DFT results

An In atom (bonded to 6 O at 2.09 to 2.36 Å) in non-crystalline In2O3 (melt-quench model no. 1, without defects) was studied in LAK on r²SCAN geometries (remark: such values missed their lab check, which had only other elements; a learned potential made the glass; the sign means little, as η is near 1), where its quadrupole coupling C_Q of ¹¹⁵In equals -158 MHz.
Within HSE06 on r²SCAN geometries, an In atom (bonded to 5 O; 3.63 Å from the defect) at an O vacancy holding one H (charge -1; as H on metal; the missing O was bonded to 1 In and 2 Ga; nearest metals Ga at 1.6 Å, In at 1.6 Å, Ga at 2.2 Å, In at 3.1 Å and Ga at 3.6 Å) in amorphous InGaZnO4 (cooled at 3 K/ps) (remark: such values missed their lab check, which had only other elements; a learned potential made the glass; metals trap two of the electrons, and in HSE06 such forms are almost never as stable as charge +1; the sign means little, as η is near 1) is found to have a quadrupole coupling C_Q of ¹¹⁵In of -267 MHz.
Within LAK on r²SCAN geometries, an In atom (bonded to 5 O at 2.04 to 2.18 Å) in amorphous In-Ga-Zn-O (In:Ga:Zn = 10:1:1) (melt-quench model no. 3, without defects) (remark: such values missed their lab check, which had only other elements; a learned potential made the glass) is found to have a quadrupole coupling C_Q of ¹¹⁵In of 235 MHz.
Within r²SCAN, an In atom (bonded to 5 O; 3.67 Å from the defect) at an O vacancy holding two H (charge +2; as one H on metal and a hydroxyl; the missing O was bonded to 2 In and 2 Zn; nearest metals Zn at 1.9 Å, In at 2.2 Å, In at 2.2 Å, Zn at 2.6 Å and Zn at 3.5 Å) in amorphous In-Ga-Zn-O (In:Ga:Zn = 2:1:1) (remark: such values missed their lab check, which had only other elements; a learned potential made the glass) is found to have a quadrupole coupling C_Q of ¹¹⁵In of 183 MHz and a field-gradient asymmetry η of 0.51.